{"formula": "a-InGaZnO4 (cooling rate 270 K/ps)", "case": "O atom (bonded to 1 Ga and 3 Zn; 3.89 Å from the defect) at an O vacancy holding two H (charge +2; as one H on metal and a hydroxyl; the missing O was bonded to 2 In and 2 Ga; nearest metals Ga at 1.8 Å, In at 2.0 Å, Ga at 2.4 Å, In at 2.6 Å and In at 3.7 Å)", "xc": "LAK on r2SCAN geometries", "remark": "such values missed their lab check; a learned potential made the glass", "¹⁷O C_Q [MHz]": 2.51}